The Ga-O pair (Ga on Si's site and O off-centre on a vacant Ni site) in NiSi in Pnma (MnP type structure, 96-site supercell, 3.63 Å apart, on lattice sites 4.09 Å apart, sharing no host neighbours, O beside 3 Si) was studied in DFT (r2SCAN), where its nearest O–Si separation equals 1.74 Å and its displacement of O from the ideal lattice site equals 1.13 Å. Within DFT (r2SCAN), an ordered alloy formed by replacing 1 out of every 16 Cu atoms with Sc in Cu in Fm-3m (neutral Cu15Sc cell of space group Im-3m, uniaxial tension along [110], other stress components relaxed) is found to have a lateral strain ε_lat normal to the plane containing the load axis and [001] at 1% longitudinal tensile strain of 0.2 %, a lateral strain ε_lat normal to the plane containing the load axis and [001] at 2.5% longitudinal tensile strain of 0.5 %, a lateral strain ε_lat normal to the plane containing the load axis and [001] at 3.8% longitudinal tensile strain of 0.7 %, a lateral strain ε_lat normal to the plane containing the load axis and [001] at 4.4% longitudinal tensile strain of 0.9 %, a lateral strain ε_lat normal to the plane containing the load axis and [001] at 5% longitudinal tensile strain of 1.1 % and a lateral strain ε_lat normal to the plane containing the load axis and [001] at 6.2% longitudinal tensile strain of 1.5 %. Interstitial Au in rhombohedral YOF in R-3m was studied in G0W0 from r2SCAN + r2SCAN relaxation energies (remark: a lower state may be missing; spin-orbit coupling matters here, and is left out; less sure for a partly filled d or f shell; an unsure finite-size correction; the carriers may be the host's own; a charge may not be stable; the host's gap may be too narrow; not converged with the cell's size; not checked against measurements), where its (+4/+3) transition level above the valence band equals 0.30 eV. Within G0W0@ωB97X-D3(BJ)//ωB97X-D3(BJ), gaseous Mg(CF3)Cl (name: chloro(trifluoromethyl)magnesium) is found to have a binding energy of occupied level 1, counted from the highest, with levels of like energy grouped of 11.3 eV. Within r2SCAN+rVV10, a free-standing α-PbO2-type (Pbcn) TiO2(110) slab with 4 cation layers (HF adsorbed on both surfaces at 2 per 35 Å² each, indexed to lattice parameters 4.5, 5.5 and 4.9 Å) (remark: not checked against measurements; sensitive to the arrangement of H) is found to have a size of the vacuum-level shift from one face to the other of 0.00 eV and an ionisation potential shift relative to the clean slab (measured from the bulk valence band maximum, averaged over the two faces) of 0.59 eV. Within DFT (r2SCAN), S_O–Ca_Hf in monoclinic HfO2 (most stable geometry for each charge state) (remark: not checked against measurements) is found to have a lowest principal value of the elastic dipole tensor for q = -2, E_F = E_VBM (positive = expansive) of 4.4 eV, a middle eigenvalue of the elastic dipole tensor, charge state -2, E_F at the valence band maximum (positive for lattice expansion) of 20.9 eV and a largest principal elastic dipole component, q = -2, Fermi level referenced to and set at the VBM (positive sign for lattice dilation) of 32.9 eV. A Ga atom (bonded to 4 O; to 5 O without the defect; 2.06 Å from the defect) at an O vacancy with one H 2.9 Å away (charge -1; as H on metal; the missing O was bonded to 3 Ga; the metals nearest to the vacant site are Ga at 1.5 Å, Ga at 1.6 Å, Ga at 2.1 Å, Ga at 3.1 Å and Ga at 3.5 Å) in amorphous ternary oxide containing gallium and zinc in a mole ratio of 5 to 1 was studied in DFT (r2SCAN) (remark: not checked against measurements; a learned potential made the glass; metals trap two of the electrons; without the cell's charged background, about 0.2 eV higher per unit of positive charge; with the core hole its sign may differ), where its ΔE_B(Ga 1s, initial state) with respect to the pristine-film Ga average equals 0.26 eV and its initial-state contribution to the Ga 1s binding energy shift, referenced to the same atom with no defect present equals -0.09 eV. An O atom (bonded to 3 Al at 1.74 to 1.84 Å; 2.9 Å from the defect's centre; 1.6 Å into the amorphous Al2O3 from the interface) at an O vacancy with added 2 F (charge 0; 0.7 Å into the amorphous In3GaZn2O8 from the interface) in a stack of amorphous In3GaZn2O8 with an amorphous Al2O3 overlayer was studied in PBEsol ΔSCF on HSE06 geometries (remark: atoms' shifts narrowly missed their lab check; one small model of the interface), where its oxygen 1s binding energy minus its average over the interior of the amorphous Al2O3 lacking the defect equals 0.07 eV, its initial-state (IS) core-level shift ΔE_IS of O 1s, with the mean binding energy inside the defect-free amorphous Al2O3 taken as zero equals -0.07 eV and its O 1s CLS, screening part (ref. mean line inside defect-free a-Al2O3) equals 0.14 eV. The band of the bend of SiH bonded to three Ru (mixed with the antisymmetric stretch of H bonded to Ru and Si; the 2nd highest in wavenumber of 3 such; one mode per cell) at the reacting site before the step Cl* + SiH3* → SiH3Cl (earlier: SiH3Cl dissociates at its bond to Cl) on clean Ru(0001) (cell covering 1.0 square nanometres) was studied in rev-vdW-DF2 (remark: not checked against measurements), where its infrared intensity per cell for polarization perpendicular to the surface equals 0.9 km/mol. A C atom (in C3H6O2; bonded to 2 H and 2 C) of reacted EtCOOH (turned into C4H9O2 (with CH3 from the slab, on Si)) on amorphous SiO2 (OSiMe3: 2.1 nm⁻², OH: 2.1 nm⁻²) (surface coverage 0.69 nm⁻²) was studied in HSE06 ΔSCF on r2SCAN+rVV10 geometries (remark: its lab check passed, but had no case like this; one small patch, and a learned potential made the glass; the surface is metastable, as it has a lower form; other products may be lower), where its C 1s binding energy (referenced to the vacuum level of the adsorbate-free surface, calibrated to one measured line) equals 289.61 eV. the reaction Rh(CH2CHCH2)(CO)2* → Rh(CH2CHCH)(CO)2* + H* on Si-terminated MnP-type RhSi(011) (axes b < a < c) precovered with 20.2 Rh per nm² (1.58 nm² cell) was studied in rev-vdW-DF2 (remark: the barrier may be too high, as the path starts above the reactants' lowest state), where its breaking C-H bond distance at the TS equals 1.62 Å, its TS imaginary mode frequency with a frozen slab (absolute value) equals 726 cm⁻¹, its transition-state net Bader charge of the adsorbate equals -0.65 e and its ZPE difference between transition state and initial state equals -0.21 eV. Au on In's site in ZnInGaO4 in R3m (ordered model, charge +2, no free-carrier scattering, 1e20 defects/cm³, 300 K, relaxation-time approximation) was studied in r2SCAN + T-matrix and Boltzmann transport (remark: this method missed its lab check on dopants that give free carriers; the defect's scattering is probably a little low; the change in the bonds probably reaches beyond the atoms calculated; the real, disordered material conducts heat much less well), where its phonon mean free path Λ corresponding to a normalized cumulative thermal conductivity of 50% equals 210 nm. Si2Cl6/GaN(0001) with NH2 and NH3 on the top-layer Ga atoms in a 3:1 ratio (molecularly adsorbed at 0.95 per nm²) was studied in r2SCAN+rVV10 (remark: the slab has an unscreened polarization field; at best metastable, as a reacted form is lower in r2SCAN+rVV10), where its surface deformation energy equals 0.00 eV, its adsorbate deformation energy equals 0.07 eV, its interaction energy of the deformed adsorbate and surface equals -0.58 eV and its E_c^nl contribution to E_ads equals -0.42 eV. An O atom (bonded to 1 In and 2 Ga; 1.69 Å from the defect) at interstitial H (charge +1; as a hydroxyl; nearest metals Ga at 2.3 Å, In at 2.6 Å, In at 2.6 Å, Ga at 2.7 Å and Ga at 2.7 Å) in amorphous ternary oxide containing indium and gallium in a mole ratio of 1 to 2 was studied in DFT (r2SCAN) (remark: not checked against measurements; a learned potential made the glass; without the cell's charged background, about 0.2 eV higher per unit of positive charge; with the core hole its sign may differ), where its ΔE_B(O 1s, initial state) with respect to the pristine-film O average equals 0.27 eV and its initial-state contribution to the O 1s binding energy shift, referenced to the same atom with no defect present equals 0.26 eV. Within DFT (r2SCAN), the Si-O pair (Si on Al's site and O off-centre on a vacant Ni site) in NiAl in Pm-3m (CsCl type structure, 108-site supercell, 2.63 Å apart, on lattice sites 2.48 Å apart, sharing 1 host neighbour, O beside 3 Al and 1 Ni) is found to have a relaxation volume change ΔV_rel on pairing of 2.3 Å3, a maximum host-atom displacement of 0.25 Å, a Si Bader charge of 0.10 e, a nearest Si–Ni separation of 2.32 Å, a displacement of Si from the ideal lattice site of 0.23 Å and an O Bader charge of -1.65 e. A Ga atom (bonded to 4 O at 1.84 to 1.87 Å) (the lower in coupling of 2 such) in amorphous ternary oxide containing gallium and zinc in a mole ratio of 1 to 1 (quenched structure 6, no defects) was studied in DFT (r2SCAN) (remark: such values missed their lab check; a learned potential made the glass), where its C_Q (e²qQ/h) of ⁷¹Ga equals -11.5 MHz and its η_Q equals 0.25.